Calculated properties

Be(NH3)4Cl2 in Pna21, No. 33 by r2SCAN+rVV10 => average volume of beryllium atoms by Bader partitioning 1.5 Å3, average volume of nitrogen atoms by Bader partitioning 16.1 Å3, average volume of hydrogen atoms by Bader partitioning 3.6 Å3, average volume of chlorine atoms by Bader partitioning 35.0 Å3
SrZnP in Pnma by r2SCAN => (ρλ)_max (worst transport axis) 101 ×10⁻¹⁶ Ω m²
ScMgNi4 in F-43m, No. 216 by r2SCAN => shear modulus G 73.4 GPa, Young modulus 189 GPa, negative ratio of transverse to axial strain 0.29, density ρ 6.45 g/cm³, inverse volume compressibility 150 GPa, universal elastic anisotropy index 0.17
Sr2Eu2P2O in I4/mmm, No. 139 by r2SCAN+rVV10 => absolute value of eQV_zz/h at the europium nucleus 610 MHz, highest nuclear quadrupole resonance frequency of europium 183 MHz, zz component of the P electric-field-gradient tensor in its principal axis system -2.43 ×10²¹ V/m², EFG asymmetry parameter η at the P site 0.00, zz component of the O electric-field-gradient tensor in its principal axis system 4.24 ×10²¹ V/m², EFG asymmetry parameter η at the O site 0.00
Y2PtSi3 in P6/mmm by r2SCAN => real part of the dielectric constant at a wavelength of 633 nm 10, imaginary part of the dielectric function at 633 nm 23
RbVBP2O8(OH) in P21/c, No. 14 by r2SCAN+U => elastic tensor component C11 104 GPa, elastic tensor component C12 25.7 GPa, elastic tensor component C13 37.7 GPa, elastic tensor component C22 60.7 GPa, elastic tensor component C23 31.9 GPa, elastic tensor component C33 126 GPa
BaCd2CoF8 in P2/m by r2SCAN+U => theoretical energy band gap 2.71 eV
NiCu3 in C2/m, No. 12 by r2SCAN => lightness (L*) 84, redness (a*) 0.00, CIE b* 4, C*_ab 4
CsAgYCl5 in C2/c by r2SCAN+rVV10 => ⟨q_Bader⟩(Cs) 0.88 e, ⟨q_Bader⟩(Ag) 0.61 e, ⟨q_Bader⟩(Y) 2.18 e, ⟨q_Bader⟩(Cl) -0.73 e
Ti4CrFe3 in P4/mmm, No. 123 by r2SCAN => zz component of the Cr electric-field-gradient tensor in its principal axis system 3.20 ×10²¹ V/m², EFG asymmetry parameter η at the Cr site 0.00, absolute value of eQV_zz/h at the chromium nucleus 11.6 MHz, highest nuclear quadrupole resonance frequency of chromium 5.80 MHz
Cs2Zr(IO3)6 in R-3, No. 148 by r2SCAN => first-neighbor distance r(I–O) 1.80 Å, first-neighbor distance r(Zr–O) 2.08 Å, first-neighbor distance r(Cs–O) 3.15 Å
Li2AgPbF8 in Cmmm, No. 65 by r2SCAN => E above hull 57 meV per atom, cohesive energy of the solid 3.58 eV per atom, density ρ 5.25 g/cm³, formation energy with SOC -2.229 eV per atom
Ti4SnC2Se in P-6m2 by r2SCAN => elastic tensor component C11 292 GPa, elastic tensor component C12 90.9 GPa, elastic tensor component C13 80.0 GPa, elastic tensor component C33 303 GPa, elastic tensor component C44 114 GPa
ErV2Ga4 in I4/mmm by r2SCAN => absolute value of eQV_zz/h at the gallium nucleus 25.2 MHz, highest nuclear quadrupole resonance frequency of gallium 12.6 MHz
Ag2MgSbS4 in I-4 by r2SCAN+rVV10 => barycentre of the filled part of the S 3p band referenced to the Fermi energy -3.64 eV
La4SiPSe2 in P2/m, No. 10 by r2SCAN+rVV10 => ⟨q_Bader⟩(La) 1.62 e, ⟨q_Bader⟩(Si) -1.87 e, ⟨q_Bader⟩(P) -1.81 e, ⟨q_Bader⟩(Se) -1.40 e